Within r2SCAN meta-GGA, ZrFeP (Pnma, orthorhombic) is found to have a density of 6.77 g/cm³, an energy above competing phases of 22 meV/atom, a cohesive energy of 5.60 eV/atom and a states at Fermi level of 0.41 per eV per atom.
YTa2B2 (Cmmm, orthorhombic) was studied in r2SCAN meta-GGA, where its formation energy equals -0.40 eV/atom.
InTaS3I (Cmc2_1, orthorhombic) was studied in r²SCAN+rVV10 (remark: the magnetic order is undecided), where its magnetic moment equals 0.12 μB/atom.
Co2SiO4 (I-42d, tetragonal) was studied in r²SCAN+U, where its magnetic moment equals 0.00 μB/atom.
MgMn3Sb2 (P4/nmm) was studied in r2SCAN meta-GGA, where its largest atomic moment equals 4.33 μB, its magnetisation equals 0.28 T, its size of the spin polarisation at Fermi level equals 62 % and its lead of parallel spins over the best other order equals -92 meV per magnetic atom.
Na3VO4 (P2_1/m, monoclinic) was studied in r2SCAN meta-GGA, where its volume equals 13.4 Å³/atom.
Within DFT (PBE), TaCoSi (Pnma, orthorhombic) is found to have a density of 11.14 g/cm³, an energy above competing phases of -122 meV/atom, a cohesive energy of 6.63 eV/atom and a states at Fermi level of 0.24 per eV per atom.
La3WN5 (P6_3mc, hexagonal) was studied in r2SCAN meta-GGA, where its formation energy equals -1.27 eV/atom.
NaTl2AlF6 (Fm-3m, cubic) was studied in r2SCAN meta-GGA, where its bulk modulus equals 53 GPa.
Within r2SCAN meta-GGA, LiBa5Nb4O15 (R-3m, rhombohedral) (remark: the magnetic order is undecided) is found to have a largest atomic moment of 0.21 μB, a magnetisation of 0.03 T and a size of the spin polarisation at Fermi level of 66 %.
CeCo2Si2 (I4/mmm, tetragonal) was studied in r2SCAN meta-GGA, where its magnetic moment equals 0.08 μB/atom.
Within the free ion's multiplets, LaSmSb (P4/nmm, tetragonal) is found to have a free f ion's effective moment at 300 K of 1.6 μB.